First-principles data

- F-43m CdS(100) on F-43m CdSe(100), fit 4: r²SCAN+rVV10 valence band offset (CdS relative to CdSe) -0.44 eV
- Sb in place of As at the interface of Pt(001) on GaAs(001), 1.56×10¹⁴ per cm²: HSE06 (remark: an idealized interface; the same calculation in r2SCAN failed its lab check on Si and Ge) n-type SBH 0.90 eV, Schottky barrier height to p-type material, φ$_{Bp}$ 0.45 eV
- cubic iron(110) with a trigonal germanium dioxide (10$\bar{1}$1) overlayer: r²SCAN+rVV10 (remark: carriers leaked into the film; this method missed its lab check) out-of-plane ε$_∞$ of the film 3.05
- orthorhombic Ba$_2$ZnAs$_2$(110)/ε-GaSe(0001) junction: r²SCAN+rVV10 with HSE06 band edges valence band offset (Ba$_2$ZnAs$_2$ relative to GaSe) 1.50 eV, conduction band offset (Ba$_2$ZnAs$_2$ relative to GaSe) 0.84 eV
- osmium(0001)/N-terminated ε-TaN-type tantalum nitride (11$\bar{2}$1) interface: r²SCAN+rVV10 separation work 3.12 J m-2, interfacial work of adhesion (bounded above by 2γ of the metal) 3.12 J m-2, contact angle θ 98 deg, metal–substrate distance 1.36 Å
- orthorhombic germanium selenide (001) with a tetragonal AlInP$_2$(001) [zincblende (100)] overlayer: r²SCAN+rVV10 ideal work of separation (W$_{sep}$) 0.78 J m-2, shortest film–substrate distance 2.31 Å, interface dipole -0.17 eV
- tetragonal tungsten trioxide (001) with a tetragonal CoPt(001) overlayer: r²SCAN+rVV10 (remark: this method failed a lab check: work of separation) ideal work of separation (W$_{sep}$) 1.60 J m-2
- monoclinic zirconia(110) with a trigonal platinum diselenide (0001) overlayer: r²SCAN+rVV10 with HSE06 band edges (remark: this method failed a lab check: a barrier's change between two metals on one substrate) Schottky barrier height for electrons 3.33 eV, Schottky barrier height for holes 1.88 eV